First-principles data

With r²SCAN+rVV10, we obtain for Fe(110) [Im-3m]/Mg₂PN₃(100) [Cmc2₁] a shortest distance across of 2.03 Å and an interface dipole of 2.59 eV.
Calculations on Co₂MnSi(111) [Fm-3m]/C(111) [Fd-3m] with r²SCAN+rVV10 yield a shortest distance across of 1.86 Å.
With r²SCAN+rVV10, we obtain for TaSi₂(0001) [P6₄22]/BaGeO₃(001) [P2₁2₁2₁] a shortest distance across of 1.85 Å and an interface dipole of 3.01 eV.
Calculations on NbN(10-11) [P-6m2]/As₂S₃(010) [P2₁/c] with r²SCAN+rVV10 yield a shortest distance across of 2.42 Å and an interface dipole of -2.24 eV.
Calculations on TaAs₂(20-1) [C2/m]/Sc₂O₂S(0001) [P6₃/mmc] with r²SCAN+rVV10 yield a shortest distance across of 2.06 Å and an interface dipole of 1.34 eV.
Calculations on LaMg₃(100) [Fm-3m]/HfO₂(10-1) [P2₁/c] with r²SCAN+rVV10 yield a shortest distance across of 2.01 Å and an interface dipole of 0.09 eV.
Calculations on Fm-3m ErSb(100) on I-42d SiO2(001) with r²SCAN+rVV10 yield a shortest distance across of 2.00 Å.
Calculations on NbIr₃(111) [Pm-3m]/Si₂N₂O(100) [Cmc2₁] with r²SCAN+rVV10 yield a shortest distance across of 2.02 Å.
With r²SCAN+rVV10, we obtain for Be(0001) [P6₃/mmc]/LaYO₃(110) [Pnma] a shortest distance across of 1.62 Å and an interface dipole of 4.49 eV.
Calculations on ScPd₃(111) [Pm-3m]/CaPtF₆(01-12) [R-3] with r²SCAN+rVV10 yield a shortest distance across of 1.98 Å and an interface dipole of -1.29 eV.
With r²SCAN+rVV10, we obtain for P4/mmm TiAlN2(001) [rock salt (100)] on R-3m RbLaO2(10-14) a shortest distance across of 1.74 Å and an interface dipole of 2.33 eV.
Calculations on Hf₃Si₂(100) [P4/mbm]/LaVO₄(001) [P2₁/c] with r²SCAN+rVV10 yield a shortest distance across of 2.08 Å and an interface dipole of -0.61 eV.
Calculations on Hf₃Te₂(001) [I4/mmm]/Ag₂BaS₂(0001) [P-3m1] with r²SCAN+rVV10 yield a shortest distance across of 2.90 Å and an interface dipole of -0.51 eV.
With r²SCAN+rVV10, we obtain for MoSi₂(001) [I4/mmm]/Rb₂PtC₂(10-10) [P-3m1] a shortest distance across of 3.22 Å and an interface dipole of 2.79 eV.
Calculations on RuB₂(110) [Pmmn]/Bi₂TeO₅(100) [Aem2] with r²SCAN+rVV10 yield a shortest distance across of 1.36 Å and an interface dipole of 1.40 eV.
Calculations on Y₃Ge₄(001) [Cmcm]/CaAgAs(10-10) [P-62m] with r²SCAN+rVV10 yield a shortest distance across of 2.55 Å and an interface dipole of -0.56 eV.